First-principles data

- Sc8Te7Se5 [P1, No. 1]: DFT-HSE06 Sc2Te3–Sc2Se3 mixing energy (Fddd endmembers as reference) 22.79 meV/atom